DFT results

Calculations on Zr2NbO6 (space group P-3m1) with MACE-MPA-0 (machine-learned potential) yield a bulk modulus of 249 GPa. With MACE-MPA-0 (machine-learned potential), we obtain for Fe2CoNi (space group P4mm) a bulk modulus of 151 GPa. With r²SCAN, we obtain for WZn6O8 (space group Fm-3m) a bulk modulus of 129 GPa. With PET-OMAD-S (machine-learned potential), we obtain for K4PBr (space group R-3m) (keeping the K4PCl lattice) a bulk modulus of 12 GPa. Calculations on Hf3AlC (space group Pm-3m) with GGA-PBEsol yield a bulk modulus of 159 GPa. Calculations on AlN (space group Fm-3m) (at 10 GPa) with PBEsol+D3(BJ) yield a bulk modulus of 314 GPa. Measurements on AlN (rocksalt, Fm-3m) at ambient pressure find a bulk modulus of 221 GPa. With vdW-DF-cx, we obtain for Mo2Nb (space group Fmmm) a bulk modulus of 249 GPa. With PBEsol+D3, we obtain for Zn2SeTe (space group P3m1) a bulk modulus of 58 GPa. With MACE-MPA-0 (machine-learned potential), we obtain for Hf4Bi2LiNaO12 (space group Pm) a bulk modulus of 138 GPa. With MACE-MPA-0 (machine-learned potential), we obtain for PbPtSTe (space group R3m) a bulk modulus of 56 GPa. Calculations on Ag2BC2 (space group I4/mmm) with SevenNet-l3i5 (machine-learned potential) yield a bulk modulus of 101 GPa. Calculations on Al5PtCo2Ru2 (space group P4mm) with MACE-MPA-0 (machine-learned potential) yield a bulk modulus of 193 GPa. With SevenNet-0 (machine-learned potential), we obtain for Mn3CuZn4 (space group Im-3m) a bulk modulus of 74 GPa. With MACE-MPA-0 (machine-learned potential), we obtain for NaLaOS (space group P4/nmm) a bulk modulus of 60 GPa. With SevenNet-l3i5 (machine-learned potential), we obtain for ZnMnAs (space group P4/nmm) a bulk modulus of 90 GPa. Calculations on MgNi (space group Pm-3m) with GGA-PBEsol yield a bulk modulus of 98 GPa.